Simulation summary

Formula	System	Functional	Remark	Result
amorphous gallium-zinc oxide (5:1 Ga:Zn)	Ga atom (bonded to 4 O; 2.60 Å from the defect) at interstitial H (charge -1; as a hydroxyl; nearest metals Ga at 2.3 Å, Ga at 2.4 Å, Ga at 2.6 Å, Ga at 2.7 Å and Zn at 3.1 Å)	r2SCAN	such values missed their lab check; a learned potential made the glass; metals trap two of the electrons	quadrupole coupling C_Q of ⁷¹Ga -20.8 MHz; field-gradient asymmetry η 0.09
amorphous indium-gallium oxide (1:5 In:Ga)	Ga atom (bonded to 4 O; 3.84 Å from the defect) at interstitial H (charge +1; as a hydroxyl; nearest metals Ga at 2.4 Å, In at 2.6 Å, Ga at 2.7 Å, Ga at 2.9 Å and Ga at 3.0 Å)	r2SCAN	such values missed their lab check; a learned potential made the glass	quadrupole coupling C_Q of ⁷¹Ga 11.4 MHz; field-gradient asymmetry η 0.12
amorphous Ga2O3	Ga atom (bonded to 5 O; 2.29 Å from the defect) at an O vacancy (charge 0; the missing O was bonded to 4 Ga; nearest metals Ga at 2.0 Å, Ga at 2.1 Å, Ga at 2.3 Å, Ga at 2.3 Å and Ga at 3.1 Å)	HSE06 on r2SCAN geometries	such values missed their lab check; a learned potential made the glass	quadrupole coupling C_Q of ⁷¹Ga -20.2 MHz
amorphous multicomponent oxide with In, Ga and Zn cations in a mole ratio of 1:1:2	Ga atom (neighbours O at 1.81, 1.84 and 1.85 Å; H at 1.69 Å; nearest metal Zn at 2.87 Å; 1.69 Å from the defect) at an O vacancy with one H 3.4 Å away (charge -1; as H on metal; the missing O was bonded to 1 Ga and 3 Zn; the metals nearest to the vacant site are Zn at 1.5 Å, Ga at 1.6 Å, Zn at 2.8 Å, Zn at 3.3 Å and Zn at 3.4 Å)	LAK on r2SCAN geometries	such values missed their lab check; a learned potential made the glass; metals trap two of the electrons, and in HSE06 such forms are almost never as stable as charge +1; the sign means little, as η is near 1	quadrupole coupling C_Q of ⁷¹Ga -16.0 MHz; field-gradient asymmetry η 0.90
amorphous multicomponent oxide with In, Ga and Zn cations in a mole ratio of 3:2:1	Ga atom (neighbours O at 1.82, 1.83 and 1.90 Å; H at 1.57 Å; nearest metal In at 3.19 Å; 1.57 Å from the defect) at an O vacancy holding one H (charge -1; as H on metal; the missing O was bonded to 1 In and 2 Ga; nearest metals Ga at 1.8 Å, In at 2.4 Å, Ga at 2.8 Å, In at 3.4 Å and Ga at 3.5 Å)	HSE06 on r2SCAN geometries	such values missed their lab check; a learned potential made the glass; it may ionize in a larger cell; metals trap two of the electrons, and in HSE06 such forms are almost never as stable as charge +1	quadrupole coupling C_Q of ⁷¹Ga 17.5 MHz; field-gradient asymmetry η 0.60
amorphous In-Ga-Zn oxide (In:Ga:Zn = 1:4:1)	Ga atom (neighbours O at 1.89, 1.93, 1.95, 2.01 and 2.28 Å; H at 1.77 Å; nearest metal Ga at 2.97 Å; 1.77 Å from the defect) at interstitial H (charge -1; as H on metal; nearest metals Ga at 1.8 Å, In at 1.9 Å, Ga at 2.2 Å, Ga at 3.2 Å and Ga at 3.3 Å)	r2SCAN	such values missed their lab check; a learned potential made the glass; usually not the lowest form at this charge; includes a lasting rearrangement of the glass	quadrupole coupling C_Q of ⁷¹Ga 16.7 MHz; field-gradient asymmetry η 0.45
amorphous In-Ga-Zn oxide (In:Ga:Zn = 2:3:1)	Ga atom (neighbours O at 1.87, 1.87 and 1.88 Å; H at 1.58 Å; nearest metal Ga at 3.04 Å; 1.58 Å from the defect) at an O vacancy holding one H (charge +1; as H on metal; the missing O was bonded to 2 Ga and 1 Zn; nearest metals Ga at 1.7 Å, Zn at 2.2 Å, Ga at 2.2 Å, Zn at 2.8 Å and Ga at 3.2 Å)	LAK on r2SCAN geometries	such values missed their lab check; a learned potential made the glass; includes a lasting rearrangement of the glass	quadrupole coupling C_Q of ⁷¹Ga 18.5 MHz; field-gradient asymmetry η 0.78
amorphous gallium-zinc oxide (1:1 Ga:Zn)	Ga atom (bonded to 4 O; 3.61 Å from the defect) at an O vacancy holding one H (charge +1; as H on metal; the missing O was bonded to 2 Ga and 1 Zn; nearest metals Zn at 1.9 Å, Ga at 2.0 Å, Ga at 3.1 Å, Zn at 3.3 Å and Zn at 3.5 Å)	LAK on r2SCAN geometries	such values missed their lab check; a learned potential made the glass; the sign means little, as η is near 1	quadrupole coupling C_Q of ⁷¹Ga 12.5 MHz